Compound & Symmetry & Method & Formation energy [eV per atom] \\
\hline
Si$_6$Ta$_2$V & Fmmm & optB86b-vdW & -0.4 \\
CoO$_8$Sr$_4$Ta & Cmmm & PBE+U & -3.0 \\